| Compound | Space group | System | Method | E_vac − E_VBM [eV] |
|---|---|---|---|---|
| SnVO4 | Cmmm | (010) surface, ending in O over SnVO2, from the bulk band edges | r2SCAN+U | 6.33 |
| BCaN3Sr2 | P4/mmm | (101) surface plane, terminated by half a plane of Ca, with Sr beneath, from the bulk band edges | DFT-r2SCAN | 2.29 |
| B2Ca2O5 | P2_1/c | (10-3) surface plane, terminated by O (out of CaBO4), with CaBO, CaBO3 (out of CaBO4) and CaBO4 beneath, from the bulk band edges | DFT-r2SCAN | 6.04 |
| MgZn2N2 | P-3m1 | (10-11) surface, ending in Zn over N, from the bulk band edges | DFT-HSE06 | 4.21 |
| glaserite-type K3O8V2Y | - | (01-12) surface plane, O-terminated, with KO beneath, from the bulk band edges | DFT-r2SCAN | 6.77 |
| AgCa2FeO3Se | P4/nmm | (102) surface plane, terminated by half a plane of O, with Fe, half a plane of O and Ca beneath, from the bulk band edges | DFT-r2SCAN | 4.44 |
| BaO13Ti6 | P-1 | (001) surface plane, BaO-terminated, with 3 O beneath, from the bulk band edges | DFT-r2SCAN | 6.71 |
| C2CaO4 | Pmna | (001) surface plane, CaO-terminated, with 2 O beneath, from the bulk band edges | DFT-HSE06 | 6.51 |
| Ba3O3S4V2 | P6_3 | (10-11) surface plane, BaS-terminated, with S beneath, from the bulk band edges | DFT-r2SCAN | 3.82 |
| Al7S10 | R32 | (11-20) surface, ending in 2 S over 2 Al, from the bulk band edges | DFT-HSE06 | 7.37 |
| Ag2InAlSe4 | I-4 | (101) surface, ending in Ag over Se and Ag, from the bulk band edges | r2SCAN+rVV10 | 5.73 |
| B2MgO6Sr2 | C2/m | (11-2) surface plane, terminated by 2 O, with Sr beneath, from the bulk band edges | DFT-HSE06 | 6.31 |
| LuTaO4 | I41/a | (112) surface, ending in O over 2 O, from the bulk band edges | DFT-HSE06 | 8.71 |
| Mg2InPN4 | Pmn21 | (010) surface, ending in Mg2N2 over PN, from the bulk band edges | DFT-r2SCAN | 4.66 |
| CdO10Pb6Te | C222_1 | (011) surface plane, terminated by 2 Pb (out of Pb2O2), with 2 O (out of Pb2O2) and PbO beneath, from the bulk band edges | DFT-r2SCAN | 5.51 |
| LuO3Y | C2 | (110) surface plane, Lu3O3-terminated, with YO3 beneath, from the bulk band edges | DFT-r2SCAN | 5.15 |